crystal, symmetry, case, method, remark, result, experimental value
Ga3Al2P3S3, Pmm2, "Ga-site Si, Wyckoff position 1a at (0, 0, 0), chemical potentials most favourable to the defect", r2SCAN with HSE06 band edges, further charges may be stable, formation energy at the VBM for charge state +1 -1.04 eV; formation energy at the VBM for charge state 0 1.50 eV; formation energy at the VBM for charge state -1 3.96 eV, -
Ca5Ga6O14, Cmc21, "Cl on O's site, site 8b at 0.16 0.15 0.91, in the growth that favours it most", r2SCAN with HSE06 band edges, -, defect formation enthalpy with the Fermi energy at midgap 0.20 eV, -
CdIn4As4Se, R3m, "(01-120) surface plane, CdIn4As4Se-terminated, with CdIn4As4Se beneath, from the bulk band edges", r2SCAN+rVV10, -, E_vac − E_VBM 5.06 eV, -
monoclinic HfO2, -, pair made of interstitial H and Hf-site W, HSE06, -, "Eb (W_Hf^•• + H_i^• -> (W_Hf–H_i)^•••, positive means attraction) -0.28 eV; Eb (W_Hf^• + H_i^• -> (W_Hf–H_i)^••, positive means attraction) -0.11 eV; Eb (W_Hf^× + H_i^• -> (W_Hf–H_i)^•, positive means attraction) 0.11 eV; Eb (W_Hf^• + H_i′ -> (W_Hf–H_i)^×, positive means attraction) 1.30 eV; Eb (W_Hf^× + H_i′ -> (W_Hf–H_i)′, positive means attraction) 0.08 eV", -
In2TeSe2, I41md, Se-site N, HSE06, -, (0/-) CTL above the VBM 0.92 eV; (0/-) CTL below the CBM 1.28 eV, -
Y3BiO3, C2/m, "(100) surface plane, O-terminated, with YBi beneath, from the bulk band edges", HSE06, -, E_vac − E_CBM 1.97 eV, -
α-Al2O3, -, pair made of interstitial H and the O vacancy, r²SCAN, the atom fills the vacancy, "Eb (V_O^× + H_i^• -> (V_O–H_i)^•, positive means attraction) 3.62 eV", -
CdSnxSi1−xP2 (x = 0.1), I-42d, random-alloy phase, HSE06, -, "separation between the VBM and the conduction-band edge close to wave vector (0.21, 0, 1) 2.23 eV", -
Mg3N2, R-3c, "(10-11) surface plane, terminated by half a layer of Mg, with N, Mg and Mg beneath, from the bulk band edges", HSE06, -, E_vac − E_VBM 4.94 eV, -
Lu2ZrO5, Cmcm, "O-site F, 8f site at (0, 0.05, 0.62)", r2SCAN with HSE06 band edges, -, (+/0) CTL above the VBM 4.80 eV; (+/0) CTL below the CBM 1.00 eV, -
MgTe1−xSex (x = 0.75), P63mc, random-alloy phase, r2SCAN+rVV10, -, avg. NN spacing (Mg–Te) 2.76 Å; avg. NN spacing (Mg–Se) 2.58 Å, -
HfZrO4, Pc, "pair made of Hf-site Sc and Hf-site La, chemically ordered alloy", HSE06, the host may rearrange around La_Hf–Sc_Hf(0), "Eb (La_Hf^× + Sc_Hf^× -> (La_Hf–Sc_Hf)^×, positive means attraction) 1.07 eV", -
fcc La, -, "(110) surface plane, La-terminated, with La beneath", r²SCAN, -, work function φ 2.79 eV, La (P63/mmc): work function 3.3 eV (value at 0 K)
LaSb5O12, R-3m, "O-site N, 18h position, fractional coordinates 0.13, 0.87, 0.72", HSE06, -, (3+/2+) CTL above the VBM 0.47 eV; (3+/2+) CTL below the CBM 4.23 eV; (0/-) CTL above the VBM 2.07 eV; (0/-) CTL below the CBM 2.63 eV, -
HfTiO4, P2/c, Al on Ti's site, r2SCAN with HSE06 band edges, -, N_unpaired (q = +1) 0.00; N_unpaired (q = 0) 1; N_unpaired (q = -1) 0.00, -
RbIn5S8, C2/m, interstitial S, HSE06, further charges may be stable, (4+/2+) CTL above the VBM 0.38 eV; (4+/2+) CTL below the CBM 1.95 eV; (2+/0) CTL above the VBM 1.22 eV; (2+/0) CTL below the CBM 1.11 eV, -